Simulation summary

| compound | space group | theory | remark | formation energy [eV/atom] |
|---|---|---|---|---|
| Al3 As2 Ga3 Sb4 | No. 8 | GGA-PBEsol | - | -0.16 |
| Se1 Te1 Zn2 | No. 156 | LDA | - | -0.50 |
| Mn2 N1 Zn2 | No. 65 | MACE-MPA-0 (machine-learned potential) | not the ground state | -0.12 |
| Hf1 Pb1 S6 Ti2 | No. 123 | GGA-PBEsol | - | -0.82 |
| Br2 Cl1 Tl3 | No. 187 | PET-OMat-S (machine-learned potential) | - | -1.04 |
| C5 Ge1 Si4 | No. 156 | GGA-PBEsol | - | -0.13 |
| S2 Se1 Zn3 | No. 156 | PBE+D3(BJ) | - | -0.80 |
| Mo3 S6 Te2 W1 | No. 44 | r2SCAN+D3(BJ) | - | -0.82 |